DFT results

crystal & case & theory & remark & ¹⁴N Fermi contact hyperfine constant [MHz] & ¹⁴N anisotropic hyperfine constant b (A∥ = a + 2b) [MHz] \\
\hline
AlN (aluminium nitride) & Ge dopant on an Al site next to a Si dopant on an Al site, charge -1, spin 1/2, about Cs symmetry, nucleus: N with 4 Al at 1.87 to 1.91 Å, 3.39 Å from the atom with the most spin, mean of 2 alike & r²SCAN on HSE06 geometries & this charge is never the stable one; in a test radical the isotropic part was over 25% off the all-electron value & 11.2 & 1.16 \\